Calculated properties

crystal & case & theory & remark & min. Nb–N dist. [Å] & mean Δ(bond vector) far from dopants [Å] \\
\hline
unsupported (001) nanosheet comprising 6 cationic layers of orthorhombic Pca21-ZrO$_2$ & polarization along c, 1×2 cell, OH⁻-capped positive face and H⁺-capped negative face with 2 of each per cell, 1 Nb replacing Zr and 1 N replacing O per 53 Å² cell, dopants at the film center & r2SCAN+rVV10 & not checked against measurements & 1.94 & 0.02 \\